La6As5 in C2/m by r²SCAN+rVV10 → energy of formation -1.65 eV/atom
Sc3Ru4Sn in R-3m by DFT (r2SCAN) → plasma frequency 4.00 eV, rms Fermi velocity 3.94 ×10⁵ m/s, resistivity times mean free path 13.2 ×10⁻¹⁶ Ω m², lowest plasma frequency 3.98 eV, highest plasma frequency 4.06 eV, resistivity times mean free path along best axis 12.7 ×10⁻¹⁶ Ω m²
ordered KCd0.5Zn0.5As in Ibam by r²SCAN+rVV10 → volume 25.3 Å³/atom
LaZn3Ga2 in C2/m by DFT (r2SCAN) → nearest neighbours (Ga–Ga) 2.47 Å, nearest neighbours (Zn–Ga) 2.50 Å, nearest neighbours (La–Ga) 3.15 Å
ScZrIrZn in F-43m by DFT (r2SCAN) → mean Bader basin volume (Sc) 10.4 Å³, mean Bader basin volume (Zr) 14.2 Å³, mean Bader basin volume (Ir) 28.8 Å³, mean Bader basin volume (Zn) 17.6 Å³
ScFe4Ge6 in Fmm2 by DFT (r2SCAN) → states at the Fermi level 0.11 per eV per atom
Ca2YCu2 in P4/mbm by DFT (r2SCAN) → plasma frequency 2.81 eV, rms Fermi velocity 3.56 ×10⁵ m/s, resistivity times mean free path 24.7 ×10⁻¹⁶ Ω m², lowest plasma frequency 2.35 eV, highest plasma frequency 3.55 eV, resistivity times mean free path along best axis 17.3 ×10⁻¹⁶ Ω m²
Y3Mn2Sn7 in Cmmm, Mössbauer signal from 119Sn nuclei by DFT (r2SCAN) → mean isomer shift against CaSnO3 or SnO2 2.12 mm/s
YHf2Fe9 in R-3m by DFT (r2SCAN) → states at the Fermi level per eV per atom of its element (Y 4d) 0.32, states at the Fermi level per eV per atom of its element (Hf 5d) 0.34, states at the Fermi level per eV per atom of its element (Fe 3d) 0.36
LaAg2Al2 in I4/mmm by DFT (r2SCAN) → elastic constant (C11) 133 GPa, elastic constant (C12) 38.8 GPa, elastic constant (C13) 68.1 GPa, elastic constant (C33) 110 GPa, elastic constant (C44) 37.7 GPa, elastic constant (C66) 29.9 GPa
YCuGa in C2/m by DFT (r2SCAN) → elastic constant (C11) 134 GPa, elastic constant (C12) 57.3 GPa, elastic constant (C13) 50.1 GPa, elastic constant (C22) 181 GPa, elastic constant (C23) 50.9 GPa, elastic constant (C33) 162 GPa
NiMn2Te6 in P-31m by r²SCAN+rVV10 → sizes of spin moments (with spin-orbit coupling, Ni) 0.26 μB, sizes of spin moments (with spin-orbit coupling, Mn) 3.64 μB, net spin moment (with spin-orbit coupling) 6.53 μB per formula unit
C4O2SCl4 in C2/c by r²SCAN+rVV10 → distance to the next valence band 0.02 eV
YbP5 in P21 by DFT (r2SCAN) → bulk over shear modulus 1.41, longitudinal sound speed 4.88 km/s, transverse sound speed 2.94 km/s, mean sound speed 3.26 km/s, Debye temperature 357 K, minimum lattice thermal conductivity 0.81 W/(m K)
NiCu6Au in P4/mmm by DFT (r2SCAN) → states at Fermi level with spin-orbit coupling 0.27 per eV per atom
ScIrIn5 in P4/mmm by DFT (r2SCAN) → calculated band gap with spin-orbit coupling 0.00 eV